DFT results

Within r²SCAN ΔSCF on r²SCAN+rVV10 geometries, a surface Ru atom (bonded to 9 Ru, and to C of the adsorbate; 0.1 Å above the adsorbate-free surface's top heavy atom; one of 2 alike) beside the adsorbed product of the step ZnEt* → Zn* + Et* (earlier: ZnEt2 dissociates at its bond to Et) on bare Ru(0001) slab (coverage 0.99 per nm²) (remark: its lab check passed, but had no case like this; the product may have lower forms) is found to have a binding energy of the Ru 3d5/2 photoemission line (zero at the Fermi level, calibrated using one measured line) of 279.78 eV, a ΔBE(Ru 3d5/2) vs. the substrate peak of -0.22 eV, a Ru 3d5/2 initial-state shift vs. the substrate line of -0.15 eV and a final-state (screening) contribution to the Ru 3d5/2 binding energy shift from the substrate line of -0.07 eV.